In3Mn5O12 (P1) by r²SCAN+U -> average atomic basin volume of manganese from Bader analysis 8.0 Å^3, average atomic basin volume of indium from Bader analysis 11.5 Å^3, average atomic basin volume of oxygen from Bader analysis 11.5 Å^3
Zn3MnCr8Se16 (R3m) by DFT-r2SCAN -> average atomic basin volume of zinc from Bader analysis 15.1 Å^3, average atomic basin volume of manganese from Bader analysis 15.1 Å^3, average atomic basin volume of chromium from Bader analysis 10.7 Å^3, average atomic basin volume of selenium from Bader analysis 27.8 Å^3
Pt2RhMg4 (R-3m) by DFT-r2SCAN -> average atomic basin volume of magnesium from Bader analysis 6.0 Å^3, average atomic basin volume of rhodium from Bader analysis 22.9 Å^3, average atomic basin volume of platinum from Bader analysis 36.7 Å^3
ScCuTlBr6 (C2) by r²SCAN+U+rVV10 -> average atomic basin volume of thallium from Bader analysis 31.7 Å^3, average atomic basin volume of copper from Bader analysis 12.3 Å^3, average atomic basin volume of scandium from Bader analysis 10.4 Å^3, average atomic basin volume of bromine from Bader analysis 36.7 Å^3
NpAc2Tl3Te6 (C2/m) by r²SCAN+rVV10 -> average atomic basin volume of thallium from Bader analysis 33.3 Å^3, average atomic basin volume of actinium from Bader analysis 27.6 Å^3, average atomic basin volume of neptunium from Bader analysis 24.6 Å^3, average atomic basin volume of tellurium from Bader analysis 46.9 Å^3
RuZr2Sc (P4mm) by DFT-r2SCAN -> average atomic basin volume of scandium from Bader analysis 12.4 Å^3, average atomic basin volume of zirconium from Bader analysis 21.8 Å^3, average atomic basin volume of ruthenium from Bader analysis 25.8 Å^3
Al2HgSrBr8 (R-3) by r²SCAN+rVV10 -> average atomic basin volume of strontium from Bader analysis 20.1 Å^3, average atomic basin volume of mercury from Bader analysis 42.1 Å^3, average atomic basin volume of aluminum from Bader analysis 5.4 Å^3, average atomic basin volume of bromine from Bader analysis 40.3 Å^3
Ga3Na4Si3O12Br sodalite by DFT-r2SCAN -> average atomic basin volume of sodium from Bader analysis 9.4 Å^3, average atomic basin volume of gallium from Bader analysis 9.0 Å^3, average atomic basin volume of silicon from Bader analysis 2.8 Å^3, average atomic basin volume of oxygen from Bader analysis 19.1 Å^3, average atomic basin volume of bromine from Bader analysis 54.2 Å^3